Computed values

At the r²SCAN level, HfNbRh6 (P-6m2) shows a Hf 5d PDOS at EF (states/eV/Hf atom) of 0.85, a Nb 4d PDOS at EF (states/eV/Nb atom) of 1.13 and a Rh 4d PDOS at EF (states/eV/Rh atom) of 0.65. According to r²SCAN, Na6MgS4 (P63mc) has a volume of 22.1 Å³ per atom. According to r²SCAN+rVV10, rhombohedral Ce2SeCl2 (R-3m) has a formation energy of -2.30 eV per atom. At the r²SCAN level, tetragonal RuZr4 (I4/m) shows a stiffness coefficient c16 of 15.1 GPa. According to r²SCAN, orthorhombic GaPd3Mn2 (Cmmm) has a Mn 3d PDOS at EF (states/eV/Mn atom) of 0.26, a Pd 4d PDOS at EF (states/eV/Pd atom) of 0.19, a Ga 4s PDOS at EF (states/eV/Ga atom) of 0.054 and a Ga 4p PDOS at EF (states/eV/Ga atom) of 0.49. At the r²SCAN level, tetragonal In6MgCa (P4/mmm) shows a principal component of the electric field gradient at the calcium site of 0.19 ×10²¹ V/m², a Ca quadrupolar asymmetry parameter ηQ of 0.00, a Ca quadrupolar coupling magnitude of 0.186 MHz, a position of the highest-frequency peak in the calcium NQR spectrum of 0.040 MHz, a principal component of the electric field gradient at the magnesium site of -0.41 ×10²¹ V/m² and a Mg quadrupolar asymmetry parameter ηQ of 0.00. At the r²SCAN level, AgZn3 (Pmmn) shows a calculated Eg of 0.00 eV. Experimentally, Ag0.25Zn0.75 (alloy, P63/mmc) has a band gap of 0 eV (a metal, no gap). At the r²SCAN level, tetragonal Zn5Cu2Ru (I4/mmm) shows a worst-axis ρ0λ of 20.4 ×10⁻¹⁶ Ω m². At the r²SCAN level, the 119Sn Mössbauer spectrum of ScZrPd2Sn2 (R3m) shows a ⟨δ⟩ relative to CaSnO3 or SnO2 of 1.62 mm/s. According to r²SCAN, In9Sn2Bi (P4/mmm) has a width of the hyperbolic region of 0.00 eV and a mean imaginary dielectric constant ε₂ due to interband transitions at wavelengths of 800 to 2500 nm of 56. At the r²SCAN level, monoclinic Bi2CeLi3S6 (C2/m) shows a formation energy of -1.25 eV per atom. According to r²SCAN+U, monoclinic MoFeLiO4Cl (P2_1/m) has a net spin moment of 0.00 μB/atom.